Calculations on ordered ZnSiAs1.5P0.5 [C2] with mBEEF yield an energy of mixing from ZnSiP2 and ZnSiAs2 in the I-42d structure of 4.316 meV/atom.